Computed values

Compound  Theory  Remark  log10(k∞/s⁻¹) at 400 °C
gas-phase reaction La(OMe)3 → LaH(OMe)2 + HCHO  transition-state theory on CCSD(T)//PBE0-D3(BJ)  not checked against measurements; the saddle lies below the separated products; a lower saddle may have been missed  -2.0